Computed values

ZrTi₅C₂N₂ [C2] by revTPSS (remark: doubtful: it includes the strain energy of another functional's geometry) -> ΔHf -1.1 eV per atom
TiWO₅ (titanium tungsten oxide) [Amm2] by LDA -> ΔHf -2.9 eV per atom
CuRuPCl [Pmm2] by LDA (remark: doubtful: it includes the strain energy of another functional's geometry) -> ΔHf 0.1 eV per atom
CaLa₄CdSe₈ (calcium lanthanum cadmium selenide) [I-4] by PET-OMat-S (machine-learned potential) -> ΔHf -1.8 eV per atom
RbKMg2F6 [P4/mmm] by SevenNet-l3i5 (machine-learned potential) -> ΔHf -3.3 eV per atom
ScCu2 [I41/amd] by GGA-PBE -> ΔHf -0.1 eV per atom
PbSnSSe [P4/mmm] by PET-OMat-S (machine-learned potential) -> ΔHf -0.5 eV per atom
SrZrRu2Si2 [P4mm] by MACE-MPA-0 (machine-learned potential) -> ΔHf -0.6 eV per atom
Mg2TiSiO6 [R3] by GGA-PBEsol -> ΔHf -2.9 eV per atom
AlGa₃P₄ (aluminum gallium phosphide) [Cm] by GGA-PBE (remark: doubtful: it includes the strain energy of another functional's geometry) -> ΔHf -0.4 eV per atom
NaIrSi₃ (sodium iridium silicide) [I4mm] by LAK (remark: doubtful: it includes the strain energy of another functional's geometry) -> ΔHf -0.2 eV per atom
HfCrN₂ (hafnium chromium nitride) [P-6m2] by GGA-PBEsol -> ΔHf -1.0 eV per atom
Pt-Cu-Al compound Pt₂Cu₃Al₃ [P-6m2] by GGA-PBE -> ΔHf -0.5 eV per atom
Y-Pt compound YPt₅ [P6/mmm] by RPBE -> ΔHf -0.7 eV per atom
Ge₂Si [Cmcm] by PET-OMAD-S (machine-learned potential) -> ΔHf 0.0 eV per atom
Hf₄Nb₂CN₅ [P-3m1] by MACE-MPA-0 (machine-learned potential) -> ΔHf -1.4 eV per atom
Mg₃Sb₂P₄ [P-43m] by GGA-PBE (remark: doubtful: it includes the strain energy of another functional's geometry) -> ΔHf -0.1 eV per atom
EuZnS₂ (europium zinc sulfide) [R-3m] by MACE-MPA-0 (machine-learned potential) -> ΔHf -1.3 eV per atom
Ga₆N₅P [Cm] by MS2 (remark: doubtful: it includes the strain energy of another functional's geometry) -> ΔHf -0.3 eV per atom
Tl₃BiV₂O₈ (thallium bismuth vanadium oxide) [P-3m1] by PBE+U -> ΔHf -1.8 eV per atom
high-temperature clinoenstatite (MgSiO₃) by optB88-vdW -> ΔHf -3.1 eV per atom [observed: MgSiO3 (enstatite, Pbca): formation enthalpy = -1545 kJ/mol (298 K)]
Ca₂AuN (calcium gold nitride) [Fm-3m] by GGA-PBE -> ΔHf -0.3 eV per atom
FeCrO₄ (iron chromium oxide), sheet by RPBE (remark: doubtful: it includes the strain energy of another functional's geometry) -> ΔHf -1.3 eV per atom
HgMgSe₂ (mercury magnesium selenide) [P3m1] by PET-OMat-S (machine-learned potential) -> ΔHf -0.7 eV per atom